According to DFT-r2SCAN, ZnSiAsP (I2₁2₁2₁) has a root mean square displacement (RMSD) of arsenic atoms along a single axis at 0 K of 3.9 pm and a root mean square displacement (RMSD) of arsenic atoms along a single axis at 300 K of 7.9 pm.

At the r²SCAN+rVV10 level, ordered Mg₀.₅Cd₀.₅Te (I4̄2d) (at a temperature of 300 K) shows a third-order anharmonic force in classically sampled thermal configurations as a percent of the harmonic force of 24, a four-phonon percentage of the total scattering rate of heat-carrying phonons of 22 and a percentage contribution of tunneling to thermal conductivity of 2.

According to DFT-r2SCAN, BGGS (P1) (remark: signs depend on the cell's orientation) has a r11 (ionic) of 0.73 pm/V, a r33 (ionic) of 1.56 pm/V, a r22 (ionic) of 0.88 pm/V, a r43 (ionic) of -0.63 pm/V, a r21 (ionic) of -0.94 pm/V and a r12 (ionic) of 0.82 pm/V.

At the DFT-r2SCAN level, Ba₂Ta₂TeO₁₀ (Pbca) (at a temperature of 600 K) shows a Λ_median of heat-carrying phonons of 14 nm, a median speed of heat-carrying phonons of 2.2 km s⁻¹ and a median phonon scattering time for heat-carrying modes of 6.1 ps.

At the r²SCAN + spin-orbit coupling level, Ag₅AsSe₄ (P1) (remark: The undoped crystal's own electrons and holes change the coefficient by 10 μV/K or more up to 10¹⁸ per cm³ at 900 K, and the second set's often at heavier doping and lower temperature too. Those values hang on the gap, and on giving electrons and holes the same relaxation time. r2SCAN usually makes a gap too narrow. HSE06 gives these bands a gap of 1.52 eV) shows an intrinsic S at T = 600 K (DOS scattering model) of -707 μV/K and an intrinsic S at T = 900 K (DOS scattering model) of -477 μV/K.

At the DFT-r2SCAN level, AgAsSe₂ (R3̄m) shows a Δa/a_0 in percent at a ΔV/V_0 of 1% of 0.29 and a Δc/c (%) per 1% ΔV/V of 0.43.

According to DFT-r2SCAN, monoclinic zirconium molybdate (C2/c) (at a temperature of 300 K) has a frequency at 50% cumulative lattice thermal conductivity for 100 nm grains of 81 1/cm and a frequency at 90% cumulative lattice thermal conductivity for 100 nm grains of 589 1/cm.

At the r²SCAN+U level, V(SeO₃)₂ (P2₁/c) (remark: without LO-TO splitting) shows a maximum zone-center phonon frequency (no LO-TO splitting) of 853 1/cm.

According to HSE06 + spin-orbit coupling, conduction electrons in barium silver rhodium fluoride (BaAgRhF₆) (P312) has a 600 K Seebeck coefficient when doped to 1e+18 carriers per cubic centimeter of -806 μV/K, a 600 K Seebeck coefficient when doped to 1e+19 carriers per cubic centimeter of -608 μV/K, a 600 K Seebeck coefficient when doped to 1e+20 carriers per cubic centimeter of -410 μV/K and a 600 K Seebeck coefficient when doped to 1e+21 carriers per cubic centimeter of -211 μV/K.

At the r²SCAN+U level, bismuth cobalt aluminum oxide (Bi₂CoAlO₆) (R3) shows an average ħω_LO of 55 meV.

According to r²SCAN+U, barium vanadium oxide (BaV₃O₈) (P1̄) (at a temperature of 600 K) has a Λ_median of heat-carrying phonons of 4.4 nm, a median speed of heat-carrying phonons of 2.5 km s⁻¹ and a median phonon scattering time for heat-carrying modes of 2.1 ps.

According to r²SCAN+rVV10, Cu2MgSnTe4 (P-42m) (remark: without LO-TO splitting) has a maximum zone-center phonon frequency (no LO-TO splitting) of 287 1/cm.